According to r2SCAN+D3, hcp Ho (P63/mmc, No. 194) has a lattice constant a of 3.553 Å and a lattice parameter c of 5.677 Å. Experiment gives it a = 3.578, c = 5.626 Å (hcp).

At the PBE0 level, tetragonal CdP2 shows a lattice constant a of 5.318 Å and a lattice parameter c of 19.842 Å. In experiments on it, a = 5.29, c = 19.74 Å (tetragonal, ZnP2 type).